Simulation summary

the reactant complex of the gas-phase ligand exchange Ta(CH3)2F3 + Al(CH3)3 → Ta(CH3)3F2 + Al(CH3)2F, singlet by ωB97X-D3(BJ) -> Ta-F distance (bond that the reaction breaks) 1.96 Å, Ta-F Mayer bond order (bond that the reaction breaks) 0.72, Al-C distance (bond that the reaction breaks) 1.98 Å, Al-C Mayer bond order (bond that the reaction breaks) 1.02, Ta-C distance (bond that the reaction forms) 3.93 Å, Ta-C Mayer bond order (bond that the reaction forms) 0.03